| Crystal | Symmetry | System | Functional | Result | expt. |
|---|---|---|---|---|---|
| monoclinic Sr$_{2}$LaTaO$_{6}$ | P2$_{1}$/c | - | r²SCAN | density 6.52 g/cm³; energy above competing phases 0 meV/atom; cohesive energy 6.62 eV/atom | - |
| cubic LiMg$_{2}$Rh | Fm-3m | $\mathrm{H_{i}}$ | r²SCAN | binding energy of one added H atom 0.17 eV; volume that one added H atom takes up 3.7 Å³; change of the cell's net moment with one H atom added 0.00 μB | - |
| monoclinic Na$_{2}$SnSe$_{3}$ | C2/m | - | r2SCAN+rVV10 | density 4.62 g/cm³; cohesive energy 3.26 eV/atom | Na2SnSe3 (orthorhombic): density 3.86 g/cm³ (single crystal, calculated from X-ray cell) |
| rhombohedral SrCa$_{2}$WO$_{6}$ | R3 | - | r²SCAN | volume 13.6 Å³/atom | - |
| MnCoP | P4/nmm | - | r²SCAN | density 6.63 g/cm³; energy above competing phases 40 meV/atom; cohesive energy 4.38 eV/atom; states at Fermi level 0.54 per eV per atom | - |
| tetragonal BaTaN$_{2}$ | P4/nmm | - | r²SCAN | energy of formation -1.18 eV/atom | - |
| rhombohedral NiTcCl$_{6}$ | R-3 | - | r2SCAN+rVV10 | net moment 0.12 μB/atom | - |
| hexagonal Cs$_{2}$Ni$_{3}$S$_{4}$ | P6$_{3}$/mmc | - | r2SCAN+rVV10 | volume 24.3 Å³/atom | - |